Simulation summary

Calculations on NiRh3Ga2(10-10) surface (space group P-3m1) (outermost layer RhGa, subsurface NiRh) with DFT (r2SCAN) yield a change in distance of the outermost Rh atoms from the slab midplane on relaxation of -0.15 Å and a change in distance of the outermost Ga atoms from the slab midplane on relaxation of -0.05 Å.
Calculations on C4H7N8NaO3(10-1) surface (space group P-1) (outermost layer 2 N, subsurface Na) with r²SCAN+rVV10 yield a change in distance of the outermost N atoms from the slab midplane on relaxation of -0.20 Å.
Calculations on BaLa2PtO5(110) surface (space group P4/mbm) (outermost layer a half-occupied layer of Ba2O2, subsurface La) with DFT (r2SCAN) yield a change in distance of the outermost O atoms from the slab midplane on relaxation of -0.03 Å.
With DFT (r2SCAN), we obtain for Mg2CrIr5B2(110) surface (space group P4/mbm) (outermost layer a half-occupied layer of Cr, subsurface MgIr2) a change in distance of the outermost Cr atoms from the slab midplane on relaxation of 0.07 Å.
Calculations on the (11-1) surface of ZrVO4 (space group P2/c) (ending in O over 2 O) with r²SCAN+U yield a change in distance of the outermost O atoms from the slab midplane on relaxation of 0.07 Å.
With DFT (r2SCAN), we obtain for K2H7P3O9(101) surface (space group P-1) (outermost layer HO (out of HO3), subsurface a half-occupied layer of H, PO, H, 2 O, a half-occupied layer of H, 2 O (out of HO3) and K) a change in distance of the outermost H atoms from the slab midplane on relaxation of -1.77 Å and a change in distance of the outermost O atoms from the slab midplane on relaxation of -1.66 Å.
With r²SCAN+rVV10, we obtain for SrAu2SnS4(011) surface (space group I222) (outermost layer a half-occupied layer of Sr, subsurface S) a change in distance of the outermost Sr atoms from the slab midplane on relaxation of -1.00 Å.
Calculations on CaMg2F6(110) surface (space group C2/m) (outermost layer F, subsurface F and Mg) with DFT (r2SCAN) yield a change in distance of the outermost F atoms from the slab midplane on relaxation of -0.17 Å.